Simulation summary

Calculations on RhY (Pm-3m) (constrained to the ScRh lattice) with LDA+SOC yield a calculated band gap of 0.0 eV.
With PET-OMat-S (machine-learned potential), we obtain for RuSc2Ca (P4/mmm) a formation energy of -0.3 eV/atom.
Calculations on AlIn2As3 (Cm) with HSE06 yield a volume of 22 Å³/atom.
Calculations on Sn2TiBa3O9 (P-3m1) with LDA+U yield a volume of 13 Å³/atom.
Calculations on Sn3Ti2C5 (P3m1) with PBEsol yield an elastic Debye temperature of 476.7 K.
With HSE12, we obtain for antiperovskite SnSr3O (Pm-3m) a volume of 27 Å³/atom.
Calculations on ScCaGe2 (Amm2) with MACE-MPA-0 (machine-learned potential) yield a bulk modulus of 71 GPa.
With MACE-MPA-0+D3(BJ) (machine-learned potential), we obtain for CaOBr (C2/m) a volume of 22 Å³/atom.
With HSE06+BSE, we obtain for ordered Sc0.25Ga0.5Al0.25N (P-42m) ((100) biaxial strain, ε∥ = -2.4%, ε⊥ = 0) a refractive index at 589 nm with excitons of 2.512.
With r2SCAN0, we obtain for ordered In0.25Ga0.75P0.75As0.25 (R3m) (ε_biax = -1% in the (0001) plane) a calculated band gap of 2.1 eV.
With r2SCAN, we obtain for Ru4Zn3NiP4 (P-43m) (remark: without LO-TO splitting) a highest zone-center phonon of 393 cm-1.
Calculations on Sn3Si2 (Imm2) with r2SCAN yield a lowest optical phonon at the zone centre (negative if imaginary) of 39.62 cm⁻¹.
With PBEsol, we obtain for Al3CuRhPt (I4/mmm) a calculated band gap of 0.0 eV.
With PBEsol0, we obtain for Ba4Zn2As3P (Cm) a calculated smallest direct gap of 1.962 eV.
With r2SCAN, we obtain for ordered LiBr0.2I0.8 (I4/mmm) a density of 3.956 g/cm³, a mean distance to the nearest neighbour of 2.848 Å, a lattice constant a of 4.195 Å, a lattice constant c of 29.68 Å and a mean distance from the Li site to its 6 nearest neighbours of 2.969 Å.
With r2SCAN+SOC, we obtain for AgLuFr2I3Br3 (Fmm2) (remark: doubtful: the cell and its end members may not have kept one structure) an energy of mixing from Fr2LuAgBr6 and Fr2LuAgI6 in the Fm-3m structure of 7.564 meV/atom.
Calculations on MnCuGa (P63/mmc) (+0.8% biaxial strain in the (11-20) plane) with r2SCAN yield a lattice constant a of 4.182 Å, a lattice constant c of 5.471 Å, a density of 7.591 g/cm³, a mean distance to the nearest neighbour of 2.514 Å, a shortest distance from Cu to its first shell of neighbours of 2.403 Å and a longest distance from Cu to its first shell of neighbours of 2.788 Å.
Calculations on NaLiO (P4/nmm) with PBEsol yield a volume of 12 Å³/atom.
Calculations on indium phosphate (Cmmm) (+3.6% shear deformation between [010] and [100]) with PBEsol (remark: without LO-TO splitting) yield a highest zone-center phonon of 844 cm-1.
Calculations on AlHf4B2Te (P-6m2) with MACE-MPA-0 (machine-learned potential) yield a bulk modulus of 137 GPa.
With HSE06, we obtain for PtNi (R-3m) a lowest optical phonon at the zone centre (negative if imaginary) of 134.6 cm⁻¹.
Calculations on AlNbZrC (P6_3mc) with SCAN+rVV10 yield a density of states within about 0.2 eV of the Fermi level of 0.329 states/eV per atom.
Calculations on AuLa2LiO2Se2 (P-4m2) (ε_biax = +2.4% in the (001) plane) with TM yield a volume of 19 Å³/atom.
Calculations on NiPd2Ta (P4/mmm) (ε_biax = -1.2% in the (001) plane) with PBEsol (remark: without LO-TO splitting) yield a highest zone-center phonon of 238 cm-1.